{"compound": "Ba4BiAsO", "space_group": "I4mm", "method": "the RPA on the volume (on PBEsol's orbitals)", "RPA equilibrium volume [A^3/atom]": 35.02}